Simulation summary

Q: What does r2SCAN+rVV10 give for SrCsPSeS₃ (space group Pnma)?
A: The calculated band gap is 2.9 eV.

Q: What does r2SCAN+rVV10 give for NaIO₂F₂ (space group P2/c)?
A: The mass density is 3.87 g cm⁻³, the energy relative to competing phases is 42 meV/atom and the cohesive energy is 3.18 eV atom⁻¹.

Task: estimate the r2SCAN result for RhThGe₃ (space group I4mm).
Answer: mean atomic volume 19 A^3/atom

Task: estimate the r2SCAN result for strontium fluoride (space group P6̄2m).
Answer: mass density 4.78 g cm⁻³, energy relative to competing phases 33 meV/atom and cohesive energy 5.39 eV atom⁻¹
Experimentally, SrF2 (Fm-3m) has a density of 4.24 g/cm³ (293 K). Experimentally, SrF2 (fluorite, Fm-3m) has a cohesive energy of 5.29 eV per atom.